compound & system & theory & remark & S 2p3/2 BE (vs. E$_{vac}$ of the adsorbate-free surface, one-point calibration to experiment) [eV] & S 2p3/2 binding energy shift relative to the substrate peak [eV] \\
\hline
zinc-blende ZnS(110), with one H2S for each top Zn, a third of them split into SH and H & surface S atom (bonded to H and Zn, and to Al of the adsorbate; donating an H bond to S; level with the adsorbate-free surface's top heavy atom; one of 2 alike) beside the adsorbed product of the step S-H* + AlMe3 → S-AlMe2* + CH4, coverage 0.82 per nm² & HSE06 ΔSCF on r2SCAN+rVV10 geometries & its lab check passed, but had no case like this; the surface is metastable, as it has a lower form; the product may have lower forms & 167.21 & 0.85 \\